Calculated properties

With HSE06 hybrid DFT, we obtain for BiAmO₃ (space group No. 12) a calculated energy gap of 2.03 eV. With HSE06 hybrid DFT, we obtain for Na₂PdH₄ (space group No. 139) a calculated energy gap of 3.47 eV. With HSE06 hybrid DFT, we obtain for LaAs₂P (space group No. 6) a calculated energy gap of 0.00 eV. With r2SCAN meta-GGA, we obtain for WPd12In3 (space group P4/mmm) a calculated energy gap of 0.00 eV. With HSE06 hybrid DFT, we obtain for C₇H₅BrN₂S (space group No. 2) a calculated energy gap of 4.56 eV. With HSE06 hybrid DFT, we obtain for NiHf₄S₈ (space group No. 12) a calculated energy gap of 0.00 eV. Calculations on CaLaTe₂ (space group No. 194) with HSE06 hybrid DFT yield a calculated energy gap of 0.00 eV. With HSE06 hybrid DFT, we obtain for C₁₂H₁₀CdCl₂N₂O₆ (space group No. 14) a calculated energy gap of 4.60 eV. With HSE06 hybrid DFT, we obtain for V₃AsO₉ (space group No. 9) a calculated energy gap of 3.40 eV. Calculations on Ba₂Cu₃O₅ (space group No. 65) with HSE06 hybrid DFT yield a calculated energy gap of 2.38 eV. Calculations on K₂HgGeCl₆ (space group No. 146) with r2SCAN+rVV10 yield a calculated energy gap of 1.24 eV. With HSE06 hybrid DFT, we obtain for Ta₂Te₃ (space group No. 11) a calculated energy gap of 0.00 eV. With HSE06 hybrid DFT, we obtain for Rb3HoSb2Te6 (space group C2/m) (remark: 4f levels left out) a calculated energy gap of 1.85 eV. Calculations on Ag3ReBr6Cl2 (space group C2/m) with r2SCAN+rVV10 yield a calculated energy gap of 0.00 eV. Calculations on Sr₃Si₂ (space group No. 127) with r2SCAN meta-GGA yield a calculated energy gap of 0.00 eV. With HSE06 hybrid DFT, we obtain for Sr2CoIrO6 (space group P-1) a calculated energy gap of 1.32 eV.